Calculated properties

melt-quenched amorphous InGaZnO4 (quench rate 270 K/ps), O atom (bonded to 3 In and 1 Ga at 1.93 to 2.31 Å), defect-free, melt-quenched sample 8 by HSE06 on r2SCAN geometries (remark: such values missed their lab check; a learned potential made the glass) => NQCC C_Q for ¹⁷O -2.79 MHz
benzene adsorbed on Ru(0001), with a quarter layer of O in hcp hollows (2×2), intact molecule, surface coverage 0.99 nm^-2 by rev-vdW-DF2 (remark: not checked against measurements) => adsorbate binding energy Eb (more negative = stronger binding) -0.92 eV
the gas-phase dissociative electron attachment e⁻ + MoO(acac)2 → MoO(acac)⁻ + acac, acac: acetylacetonato by r2SCAN-D4//ωB97X-D3(BJ) (remark: not checked against measurements) => thermochemical onset at 0 K 2.94 eV
amorphous HfO2 film surface with an areal OH density of 6.7/nm², HfCl4 adsorbed on a full inhibitor layer of 2,2,6,6-tetramethyl-3,5-heptanedione (enol) (bound by Hthd + OH* → C11H19O2* + H2O; 1.7 per nm²), 1.19 nm² supercell by optB88-vdW//r2SCAN+rVV10 (remark: not checked against measurements; one patch of a glass that a learned potential made) => energy of molecular adsorption, with negative values meaning bound -0.59 eV
α-quartz SiO2 (space group P3221), interstitial H, charge +1, C1 symmetry, local vibrational mode: the 2nd highest of 2, a bend or wag of H across its bond to O by r²SCAN (remark: may depend on the cell's size and k-points) => harmonic vibrational frequency 1317 cm^-1, harmonic wavenumber after ¹⁶O → ¹⁸O isotopic substitution of one oxygen atom 1.00 Å from the defect's hydrogen 1311 cm^-1
NiI2 adsorbed on the Ni/Si-terminated NiSi(111) surface by detailed balance with unit sticking on rev-vdW-DF2 (remark: this method missed its lab check on binding energies; some starts fell apart, so it may be short-lived) => log10 k_des (s⁻¹) at 200 °C -27.4, log10 k_des (s⁻¹) at 300 °C -19.6, log10 k_des (s⁻¹) at 400 °C -14.2
the reaction Ti(N(CH3)2)2Cl2* + AlH(CH3)2* → Ti(N(CH3)2)2Cl* + AlH(CH3)2Cl* on Al-terminated γ-TiAl(110) by RPBE//rev-vdW-DF2 (remark: the saddle is only one stage's, and another may be higher; DFT didn't follow the whole path) => activation energy relative to the separately adsorbed reactants 0.74 eV